Pb3SnSeTe3 (Pmm2), neutral Te-on-Sn antisite, 32-atom cell, from the pure elements by LDA (remark: doubtful) -> formation energy 1.21 eV
Ba2SrAu (No. 123), neutral gold self-interstitial, 32-atom supercell, referenced to the pure elements by PBEsol -> formation energy -1.51 eV
Sn5Ge6Si5 (P3m1), neutral Ge vacancy (site 1 of 6), 64-atom cell, from the pure elements by BEEF-vdW (remark: doubtful: it includes the strain energy of another functional's geometry) -> formation energy 2.91 eV
Ba3FeTa2O9 (No. 164), neutral vacancy on the oxygen sublattice (next to 2 Ta), 30-atom supercell, referenced to the pure elements by MS0 (remark: doubtful: it includes the strain energy of another functional's geometry) -> formation energy 6.21 eV
Ti4C2PSe (P-6m2), neutral Ti vacancy (site 1 of 2), 32-atom cell, from the pure elements by r2SCAN+SOC (remark: doubtful: it includes the strain energy of another functional's geometry) -> formation energy 4.38 eV
Ag2PbGeS4 (Ama2), neutral Ag-on-Ge antisite, 32-atom cell, from the pure elements by HSE06 (remark: doubtful: it includes the strain energy of another functional's geometry) -> formation energy 4.57 eV
TaSn2SSe5 (Cm), neutral Se vacancy (site 3 of 5), 27-atom cell, from the pure elements by N12 (remark: doubtful: it includes the strain energy of another functional's geometry) -> formation energy 0.98 eV
Y3Ni8Ga (Cm), neutral Ga-on-Y antisite (next to 1 Ga, 12 Ni and 3 Y), 36-atom cell, from the pure elements by r2SCAN+SOC (remark: doubtful: it includes the strain energy of another functional's geometry) -> formation energy 0.68 eV
TaRhCoZn (No. 119), neutral zinc on the rhodium site, 32-atom supercell, referenced to the pure elements by HSE06 (remark: doubtful: it includes the strain energy of another functional's geometry) -> formation energy 2.57 eV
MgAgP (No. 216), neutral phosphorus on the magnesium site, 24-atom supercell, referenced to the pure elements by SOGGA11 -> formation energy 3.47 eV
TiTa2Nb3C3 (R3), neutral N interstitial, 36-atom cell, from the pure elements by HSE06 (remark: doubtful: it includes the strain energy of another functional's geometry) -> formation energy -2.26 eV
NbPd5Zn (No. 123), neutral vacancy on the palladium sublattice (11-fold site), 28-atom supercell, referenced to the pure elements by HSE06 (remark: doubtful: it includes the strain energy of another functional's geometry) -> formation energy 2.08 eV